| crystal | space group | method | G-modulus [GPa] | Young's modulus (Y) [GPa] |
|---|---|---|---|---|
| potassium dihydrogen arsenate | Fdd2 | r²SCAN+rVV10 | 15 | 40 |
| Co6Si2B | P-62m | r2SCAN meta-GGA | 100 | 263 |
| Sc3IrC4 | C2/m | r2SCAN meta-GGA | 132 | 325 |
| AlScB4 | P6/mmm | r²SCAN+rVV10 | 103 | 264 |
| HoGeSi | Cmcm | r2SCAN meta-GGA | 54 | 134 |
| MoSn8Ga7F40 | P-1 | r2SCAN meta-GGA | 19 | 47 |
| Ni3MnGe2 | P63/mmc | r2SCAN meta-GGA | 57 | 152 |
| Co3ScP2 | C2/m | r2SCAN meta-GGA | 117 | 295 |
| Ca2Pt4Al3 | Cmce | r2SCAN meta-GGA | 44 | 118 |
| Sm2MnTiO6 | P21/c | r²SCAN+U | 77 | 201 |
| ordered inverse spinel magnesium orthostannate | P4122 | r2SCAN meta-GGA | 75 | 192 |
| Ca2AgGe2 | C2/m | r2SCAN meta-GGA | 37 | 92 |
| Sr2Pd6Sb | C2/m | r²SCAN+rVV10 | 31 | 85 |
| Al4CdAs4Se | R3m | r²SCAN+rVV10 | 36 | 93 |
| WBa2O3F4 | Cc | r2SCAN meta-GGA | 30 | 78 |
| Fe9Zr2Er | R-3m | r2SCAN meta-GGA | 79 | 199 |
| ordered Ga0.875Al0.125As | F-43m | r²SCAN+rVV10 | 47 | 117 |
| PdSrGe3 | I4mm | r²SCAN+rVV10 | 33 | 87 |
| ZnIn2TeS3 | P2/m | r²SCAN+rVV10 | 18 | 47 |
| CdLa2Se4 | Fd-3m | r²SCAN+rVV10 | 15 | 41 |
| CoNa2GeO4 | Pmn21 | r²SCAN+U | 16 | 45 |
| Sn2HgMgAs4 | I-4 | r²SCAN+rVV10 | 25 | 64 |
| Sr2Pd2In | C2/c | r²SCAN+rVV10 | 25 | 65 |
| lithium aluminum selenide | I-42d | r²SCAN+rVV10 | 20 | 51 |
| BaPbO3 | Pnma | r²SCAN+rVV10 | 32 | 84 |
| ZrLaSb | I4/mmm | r2SCAN meta-GGA | 37 | 94 |
| InAuZr6 | Pm-3 | r2SCAN meta-GGA | 59 | 150 |
| GeAsTe3 | P21/m | r²SCAN+rVV10 | 16 | 41 |
| MgTiPt2 | Fm-3m | r2SCAN meta-GGA | 31 | 89 |
| MoNb2Ti3B4 | P2/m | r2SCAN meta-GGA | 164 | 397 |
| AlMn8Zr3 | P3m1 | r2SCAN meta-GGA | 67 | 155 |
| iseite (Mo3Mn2O8) | - | r²SCAN+U | 64 | 170 |